DFT results

With optB86b-vdW, we obtain for a neutral O vacancy (next to 2 Pd) in Sr2PdO3 (space group Immm) (30-atom cell, from the pure elements) (remark: doubtful: it includes the strain energy of another functional's geometry) a formation energy E_f of 3.1 eV.

Calculations on a neutral V_Te center in palladium telluride (PdTe₂) (space group Pa3̄, #205) (24-site supercell, μ_Te at the Te-rich limit) with PBE (remark: doubtful) yield a formation energy E_f of 1.4 eV.

Calculations on a neutral Bᵢ center in rutile RuO₂ (24-site supercell, μ_Ru at the Ru-rich limit) with PBE (remark: doubtful: it includes the strain energy of another functional's geometry) yield a formation energy E_f of -1.1 eV.

With PBE, we obtain for a neutral V_O center (site 2 of 2) in tungsten oxide (WO₃) (space group Cmmm, #65) (in-plane strain: +0.75% biaxial, plane: (110), cell size: 32 atoms, μ_W at the W-rich limit) (remark: doubtful: it includes the strain energy of another functional's geometry) a formation energy E_f of -0.3 eV.

With PET-MAD-S 1.6 (machine-learned potential), we obtain for a neutral V_N center (next to 5 Hf and 1 Ti) in hafnium titanium nitride (Hf₂TiN₃) (space group I4/mmm, #139) (30-atom simulation cell, with respect to the elemental phases) a formation energy E_f of 3.5 eV.

With optB88-vdW, we obtain for a neutral Pt_Ti center in titanium platinum selenide (TiPt₂Se₆) (space group P3̄m1, #164) (36-atom simulation cell, with respect to the elemental phases) (remark: doubtful: it includes the strain energy of another functional's geometry) a formation energy E_f of 2.8 eV.

With PBE, we obtain for a neutral Fᵢ center in beta-SiC (54-site supercell, μ_Si at the Si-rich limit) (remark: doubtful: it includes the strain energy of another functional's geometry) a formation energy E_f of 2.9 eV.

With LDA, we obtain for a neutral V_S center (site 2 of 8) in hafnium titanium tin sulfide (HfTiSn₂S₈) (space group P3m1, #156) (36-atom simulation cell, with respect to the elemental phases) (remark: doubtful: it includes the strain energy of another functional's geometry) a formation energy E_f of 1.7 eV.

Calculations on a neutral Baᵢ center in rock-salt BaS (32-site supercell, μ_Ba at the Ba-rich limit) with PBE yield a formation energy E_f of 3.2 eV.

With rev-vdW-DF2, we obtain for a neutral N vacancy in Nb3CN2 (space group P-6m2) (24-atom cell, from the pure elements) (remark: doubtful: it includes the strain energy of another functional's geometry) a formation energy E_f of 4.2 eV.

With PW91, we obtain for a neutral V_Se center (site 3 of 5) in Hg₃Cd₃Se₅Te (space group P3m1, #156) (36-atom simulation cell, with respect to the elemental phases) (remark: doubtful: it includes the strain energy of another functional's geometry) a formation energy E_f of 2.2 eV.

Calculations on a neutral V_C center (next to 4 Si) in PbSi₂C₃ (space group P6₃mc, #186) (36-atom simulation cell, with respect to the elemental phases) with SevenNet-0+D3(BJ) (machine-learned potential) yield a formation energy E_f of 2.1 eV.